1. monoclinic CaLa5N6 (space group C2/m): r2SCAN magnetic moment per atom 0.00 μB per atom
2. orthorhombic Ba4ZnIr2O10 (space group Cmc2_1): r2SCAN magnetic moment per atom 0.00 μB per atom
3. monoclinic Mo6FeRh3N2 (space group P2_1): r2SCAN magnetic moment per atom 0.33 μB per atom
4. trigonal CsAm(SO4)2 (space group P-3): r2SCAN magnetic moment per atom 0.00 μB per atom
5. triclinic Y4MnZn (space group P-1): r2SCAN magnetic moment per atom 0.00 μB per atom
6. hexagonal Ti4Zn3 (space group P6/mmm): r2SCAN magnetic moment per atom 0.14 μB per atom
7. Fe3Rh2Ir6 (space group P-1): r2SCAN magnetic moment per atom 0.00 μB per atom
8. ZrMnNi (space group Amm2): r2SCAN magnetic moment per atom 0.86 μB per atom
9. Ce2Pa2O7 (space group Fd-3m): r2SCAN magnetic moment per atom 0.00 μB per atom
10. rhombohedral Tl2AgMnBr6 (space group R-3): r²SCAN+U+rVV10 magnetic moment per atom 0.40 μB per atom
11. monoclinic ordered Y2In0.5Ga0.5 (space group P2_1/m): r2SCAN magnetic moment per atom 0.31 μB per atom
12. Ti2PtAl3 (space group Cmmm): r2SCAN magnetic moment per atom 0.00 μB per atom
13. Cs4PbNp3O12 (space group Im-3m): r²SCAN+U magnetic moment per atom 0.00 μB per atom
14. orthorhombic TlCe2Se6 (space group Immm): r²SCAN+rVV10 magnetic moment per atom 0.11 μB per atom
15. triclinic MnGa2Te3S (space group P1): r²SCAN+rVV10 magnetic moment per atom 0.00 μB per atom
16. hexagonal Zr2CuAl3 (space group P6_3/mmc): r2SCAN magnetic moment per atom 0.23 μB per atom
17. tetragonal Mn2AgZn9 (space group P4/mmm): r2SCAN magnetic moment per atom 0.00 μB per atom
18. monoclinic Na2PbNpBr8 (space group P2/m): r²SCAN+U magnetic moment per atom 0.25 μB per atom
19. tetragonal CaTi2Ga4 (space group I4/mmm): r2SCAN magnetic moment per atom 0.00 μB per atom
20. monoclinic RbPbFeBr5 (space group C2/c): r²SCAN+U+rVV10 magnetic moment per atom 0.00 μB per atom
21. tetragonal FeCo2Pt9 (space group P4/mmm): r2SCAN magnetic moment per atom 0.91 μB per atom
22. C8H10Cu2F4N4O2 (space group P21/c): r²SCAN+rVV10 magnetic moment per atom 0.00 μB per atom
23. tetragonal Mn3NiPd12 (space group P4/mmm): r2SCAN magnetic moment per atom 1.06 μB per atom
24. monoclinic Tl2MnPaS4 (space group P2/m): r2SCAN magnetic moment per atom 0.00 μB per atom
25. triclinic AgMn(IO3)4 (space group P-1): r²SCAN+rVV10 magnetic moment per atom 0.00 μB per atom
26. tetragonal Ba5Sn2As (space group I4/mcm): r2SCAN magnetic moment per atom 0.12 μB per atom
27. orthorhombic Ba2BiMnS5 (space group Cmc2_1): r²SCAN+rVV10 magnetic moment per atom 0.00 μB per atom
28. Na2Ni3O5 (space group P-1): r²SCAN+U magnetic moment per atom 0.00 μB per atom
29. monoclinic K2RuBr2F4 (space group C2/m): r2SCAN magnetic moment per atom 0.22 μB per atom
30. monoclinic K2TcI2Cl4 (space group C2/m): r²SCAN+rVV10 magnetic moment per atom 0.00 μB per atom
31. monoclinic RbEuPSe4 (space group P2_1/m): r²SCAN+rVV10 magnetic moment per atom 0.00 μB per atom
32. tetragonal La5InAl2 (space group I4/mcm): r2SCAN magnetic moment per atom 0.05 μB per atom